Calculations on the reaction O-Mn(EtCp)* + NH3 → O-Mn(NH2)* + EtCpH (co-reactant's ligand exchange; following O-H* + Mn(EtCp)2 → O-Mn(EtCp)* + EtCpH; the grafted Mn is bonded to one O and one OH of the surface) on α-cristobalite SiO2(101) with 4.9 single silanols per nm² (1.63 nm² cell) with transition-state theory on ωB97M-V//r²SCAN+rVV10 (remark: r2SCAN+rVV10 missed its lab check on barriers; a lower path may exist) yield a common logarithm of the rate constant in s⁻¹ for the adsorbed reactant to cross the barrier at 400 °C of 0.8.